Calculated properties

We ran r2SCAN+rVV10 on BiRu2O6 (P-31m, trigonal) and found that its formation energy is -1.20 eV per atom.
We ran r2SCAN+U on Nd3Cu2Ti(PO4)(SO4)3(TeO3)4 (P1, triclinic) and found that its formation energy is -2.06 eV per atom.
When Zr3Ga2Ge3Te (Pmmn, orthorhombic) is calculated with DFT-r2SCAN, the formation energy is -0.69 eV per atom.
When Ti4AlGeSi6 (P-1) is calculated with DFT-r2SCAN, the formation energy is -0.47 eV per atom.